Be1 C2 Li2 O6 (space group P1, #1) was studied in hybrid DFT (HSE06), where its volume per atom equals 9.8 Å3/atom.
B1 Ba2 In1 Se5 (space group Pmc21, #26) was studied in DFT (PBE), where its heat of formation equals -1.14 eV per atom.
Within DFT (r2SCAN), Co1 Cs1 H3 (space group P63/mmc, #194) is found to have a volume per atom of 15.2 Å3/atom.
Cl2 V1 (space group Pnnm, #58) was studied in DFT (r2SCAN), where its calculated density equals 3.23 g cm⁻³ and its cohesion energy equals 4.10 eV per atom. As measured, Cl2 V1 (P-3m1) has a cohesive energy of 3.98 eV per atom (heats of formation). As measured, Cl2 V1 (hexagonal, P-3m1) has a density of 3.09 g/cm³.
Within r2SCAN+U, Bi1 Mn1 O6 Os1 (space group P312, #149) is found to have a computed energy band gap of 1.05 eV.
B1 N5 Sr2 (space group C2/m, #12) was studied in a fit to the RPA's screening (on r2SCAN's bands), where its inverse screening radius equals 1.26 Å⁻¹.
Within DFT (r2SCAN), La1 Mn1 O4 Sr1 (space group I4mm, #107) (remark: the magnetic order is undecided) is found to have a largest local moment of 3.31 μB, a magnetisation μ_0M of 0.50 T, a Fermi-level spin polarization magnitude of 100 % and a ferromagnetic stabilization energy relative to the lowest competing magnetic order of 2 meV per magnetic atom. As measured, La1 Mn1 O4 Sr1 (K2NiF4 type, I4/mmm) has an ordered moment of 3.3 μB (for Mn, neutron diffraction).
Within r2SCAN+rVV10, Ag1 K2 Se4 V1 (space group Fddd, #70) is found to have a calculated density of 4.10 g cm⁻³, an energy above the lowest-energy combination of other phases of -21 meV atom⁻¹ and a cohesion energy of 3.58 eV per atom.
Within DFT (PBE), Al6 Co1 Eu2 (space group Fm-3m, #225) is found to have a heat of formation of -0.40 eV per atom.
Ba3 In4 Ir4 (space group I-43m, #217) was studied in DFT (r2SCAN), where its heat of formation equals -0.43 eV per atom.
Within PBEsol+DMFT at 600 K, Cl2 Cu1 O2 Sr2 (space group I4/mmm, #139) (double counting: following, kelvin: 600) is found to have a relative DMFT spectral weight of the magnetic ions at the poorer gap edge (taken as 0 for no gap or a gap set by a wide band) of 60 %.
Within DFT (r2SCAN), Ba2 Cr1 O6 U1 (space group Fm-3m, #225) is found to have a calculated density of 7.63 g cm⁻³ and a cohesion energy of 6.24 eV per atom.
Within DFT (PBE), Cs1 S3 (space group P-1, #2) is found to have a total magnetic moment per atom of 0.00 Bohr magnetons per atom.
Within DFT (PBE), Gd2 Mn1 O5 (space group C2/m, #12) is found to have a volume per atom of 13.3 Å3/atom.
Cu3Si (space group I4/mmm) was studied in DFT (r2SCAN), where its volume per atom equals 11.6 Å3/atom.
Within DFT (r2SCAN), Cs2CaTiF6 (space group Fm-3m) is found to have a volume per atom of 17.3 Å3/atom.